Calculated properties

- Zr2CO in C2/c, No. 15: r2SCAN meta-GGA density of states at the Fermi energy 0.30 per eV per atom
- La3Mg2Pt3 in P63/mcm: r2SCAN meta-GGA density of states at the Fermi energy 0.69 per eV per atom
- ScFeOs in Imma, No. 74: r2SCAN meta-GGA density of states at the Fermi energy 0.46 per eV per atom
- VRu3Ir in P21/m, No. 11: r2SCAN meta-GGA density of states at the Fermi energy 0.80 per eV per atom